At the evGW0@r2SCAN level, CaMgSc4O8 in R3m shows a calculated largest spacing between adjacent energy levels near the Fermi level of 6.681 eV and a calculated occupied-unoccupied gap of 6.681 eV.
According to evGW0@r2SCAN, a Vac_Te⁰ center (site 3 of 6) in Cd₄Hg₃SeTe₆ in P1 (periodic cell with 28 atoms) has a calculated largest spacing between adjacent energy levels near the Fermi level of 1.318 eV and a calculated occupied-unoccupied gap of 1.318 eV.
At the r2SCAN+D3(BJ) level, Si substituting for As (site 2 of 2) in In4P2AsSb in Amm2 (1 in 4) shows a calculated largest spacing between adjacent energy levels near the Fermi level of 0.243 eV and a calculated occupied-unoccupied gap of 0.000 eV.
According to PBE0, a Br_S center (site 1 of 8) in hafnium zirconium tin sulfide (HfZr₂SnS₈) in P3m1 (1-in-24 replacement) (remark: doubtful) has a calculated largest spacing between adjacent energy levels near the Fermi level of 1.319 eV, a M_tot per cell of 0.500 μ_B and a max. atomic spin moment ms of 0.059 μ_B.